Simulation summary

Ag2HgGeTe3S (space group #8)
functional: HSE06 with spin-orbit coupling
minimum direct gap minus fundamental gap from HSE06 with spin-orbit coupling: 0.00 eV
decrease in the HSE06 bandgap on including SOC: 0.16 eV

BaCuSeF (space group P4/nmm), gap: HSE06, wavelength: 589, thickness: 500
functional: r2SCAN
calculated E_P at the smallest direct gap: 0.00 eV